DFT results

At the rev-vdW-DF2 level, the band of the O-H stretch of weakly hydrogen-bonded OH bonded to Si (the lower in wavenumber of 2 such; 2 modes per cell) at the reacting site before the step O-H* + SiMe3(NC4H8) → O-SiMe2(NC4H8)* + CH4 on α-cristobalite SiO2(101) surface with 4.9 single silanol groups per nm² (slab model with a cell area of 1.6 nm²) (remark: not checked against measurements) shows a per-cell infrared absorption intensity for light polarized normal to the surface of 33 km/mol.